the gas-phase reaction SiCl3(CH2CH2CH3) + HOSiH2OSiH2OH → SiCl2(CH2CH2CH3)(OSiH2OSiH2OH) + HCl, second reactant: a molecular model of a pair of neighbouring silanols; surface modeled: silica
functional: ωB97X-D3(BJ)
MBO of the newly formed H–Cl bond in product 2: 0.99